2H-SiC [P63mc], started as wurtzite / RPBE / calculated electronic band gap: 2.44 eV [expt.: band gap 3.35 eV (2H, indirect)]
rutile stannic oxide / GW (G0W0 from PBE) / calculated electronic band gap: 2.40 eV [expt.: band gap 3.7 eV (n-type)]